Crystal, Space group, Case, Functional, Result, experimental value
scheelite-type lead(II) tungstate, -, -, r²SCAN, crystal density 8.36 g cm⁻³; decomposition energy (negative if stable) -66 meV/atom; cohesive energy (E_coh) 5.78 eV/atom, "density = 8.3 g/cm³ (scheelite, single crystal)"
Dy15AsO24, P1, -, r²SCAN, crystal density 8.05 g cm⁻³; decomposition energy (negative if stable) 45 meV/atom, -
La2IrI2 (lanthanum iridium iodide), "R-3m, No. 166", -, r²SCAN, crystal density 6.65 g cm⁻³; cohesive energy (E_coh) 4.79 eV/atom; density of states at the Fermi energy 0.32 per eV per atom, -
Y12Si24N43, "Cmm2, No. 35", -, r²SCAN, crystal density 4.15 g cm⁻³; decomposition energy (negative if stable) 32 meV/atom; cohesive energy (E_coh) 6.14 eV/atom, -
Cu2SiTe3, "Cc, No. 9", -, r2SCAN+rVV10, crystal density 5.82 g cm⁻³; decomposition energy (negative if stable) 21 meV/atom; cohesive energy (E_coh) 3.52 eV/atom, Cu2SiTe3 (cubic): density = 5.47 g/cm³ (possibly tetragonal)
AlBO3 (aluminum orthoborate), "C2/c, No. 15", -, r²SCAN, crystal density 3.81 g cm⁻³; cohesive energy (E_coh) 6.57 eV/atom, -
RbSm2CuS4 (rubidium samarium copper sulfide), "Cmcm, No. 63", -, r²SCAN, crystal density 4.89 g cm⁻³; decomposition energy (negative if stable) -29 meV/atom, -
Lu2S3, R-3c, -, r2SCAN+rVV10, crystal density 6.33 g cm⁻³; cohesive energy (E_coh) 6.00 eV/atom, "density = 6.26 g/cm³ (rhombohedral, 298 K)"
Ag15HgMoO4(AsO4)(SO4)2Te4, "P1, No. 1", -, r²SCAN, crystal density 6.84 g cm⁻³; cohesive energy (E_coh) 3.59 eV/atom, -
RuGa2Sb6 (ruthenium gallium antimonide), "P-1, No. 2", -, r2SCAN+rVV10, crystal density 6.85 g cm⁻³; decomposition energy (negative if stable) 84 meV/atom; cohesive energy (E_coh) 3.39 eV/atom, -
VFe2Co3Pd6 intermetallic, "P4/mmm, No. 123", -, r²SCAN, crystal density 10.16 g cm⁻³; decomposition energy (negative if stable) 65 meV/atom; cohesive energy (E_coh) 4.53 eV/atom; density of states at the Fermi energy 0.87 per eV per atom, -
SnS (tin(II) sulfide), "P-4, No. 81", spin polarization neglected, r2SCAN+rVV10, crystal density 4.89 g cm⁻³; cohesive energy (E_coh) 3.76 eV/atom, "SnS (Pnma): cohesive energy = 682 kJ/mol (heats of formation); SnS (orthorhombic, Pnma): density = 5.22 g/cm³ (298 K)"